DFT results

Q: What does PET-MAD-S 1.6 (machine-learned potential) give for triclinic ordered Ta<sub>0.5</sub>Nb<sub>0.5</sub>Mo<sub>4</sub> in P-1?
A: The atomic volume is 16.2 Å3/atom.

Q: What does r2SCAN give for triclinic Ag2 Al1 In1 Se6 Zn2 in P1?
A: The mean separation ⟨d⟩ between aluminum and its 4 closest neighbors is 2.414 Å.

Q: What does LDA give for triclinic Al2 Br2 S1 Te1 in P-1?
A: The calculated electronic band gap is 2.71 eV.

Q: What does r2SCAN give for rhombohedral Cd1 Ga1 Sb1 Se1 in R3m?
A: The calculated electronic band gap is 0.57 eV.